- BaMg2S3 (Immm): evGW0@PBEsol theoretical energy gap 3.44 eV
- RbVOBr3Cl (P1): HSE06 theoretical energy gap 2.10 eV
- ZnCd5S4Te2 (P1): DD-r2SCANH theoretical energy gap 1.62 eV
- IrPt (Pm-3m): HSE12 theoretical energy gap 0.00 eV
- Ba3Mg2Cu2Bi4 (P-3m1): GW (G0W0@r2SCAN) theoretical energy gap 0.30 eV
- AlSiS (R-3m), external pressure of 2 GPa: PBE0 theoretical energy gap 2.06 eV
- LaYAg2 (Amm2): HSE06 theoretical energy gap 0.00 eV
- enargite-type copper thiophosphate, (001)-plane biaxial strain: +0.8%: B3PW91 theoretical energy gap 2.61 eV
- Zr2NbC2N (P-3m1): PBEsol+DMFT theoretical energy gap 0.00 eV
- Y2HfInN (P4/mmm): HSE06 theoretical energy gap 0.00 eV
- CoSnF6 (R-3): r2SCAN+SOC theoretical energy gap 1.93 eV
- B3 beryllium sulfide, (110)-plane biaxial strain: +2%: WC theoretical energy gap 2.82 eV; vs experiment: unstrained BeS (F-43m): band gap 5.5 eV
- CsBeAs (P6_3/mmc): GW (G0W0@PBE) theoretical energy gap 1.21 eV
- Cd5STe4 (R3m): MS-B86bl theoretical energy gap 0.55 eV
- TiSnO4 (I-4m2): M08-HX theoretical energy gap 7.43 eV
- Fr2LuAgBr6 (Fm-3m), uniaxially strained by -1.5% along [110]: HSE06 theoretical energy gap 4.24 eV